Task: estimate the DFT-PBEsol result for Re₄S₄Te₃Se in #160.
Answer: formation energy from the elements -0.45 eV/atom

Task: estimate the DFT-r2SCAN result for LiMgAuSe₂ in #49.
Answer: formation energy from the elements -1.00 eV/atom

Task: estimate the DFT-PBEsol result for ordered Ba₅Sb₀.₅P₃.₅ in #5.
Answer: formation energy from the elements -1.07 eV/atom

Q: What does PET-OMat-S (machine-learned potential) give for TaRhPtZn in #119?
A: The formation energy from the elements is -0.60 eV/atom.